Simulation summary

Dy3Ag3Si2Ge (P-62m, hexagonal) | PBEsol+U | magnetization M 1.68 μB/atom
FeAl (Pnma, orthorhombic) | PBEsol+SOC | magnetization M 0.90 μB/atom
Ti3Cu2In3 (P-62m, hexagonal) | GGA-PBEsol | magnetization M 0.03 μB/atom
VPt2S4Te2 (C2/m) | MVS | magnetization M 0.15 μB/atom
YMnC2 (Cmcm), spins 90° spiral | HSE | magnetization M 0.00 μB/atom
CoNi3 (P-6m2), +1.5% biaxial strain in the (0001) plane, other dimensions held | r2SCAN+rVV10 | magnetization M 1.04 μB/atom [experiment: unstrained CoNi3 (Fm-3m): saturation moment per atom 0.9 μB (extrapolated to 0 K and infinite field, magnetic induction)]
Rh2NiAg3 (C2/m, monoclinic) | GGA-PBEsol | magnetization M 0.11 μB/atom
MgMnIn4Se8 (R3m) | r²SCAN (remark: not the ground state) | magnetization M 0.36 μB/atom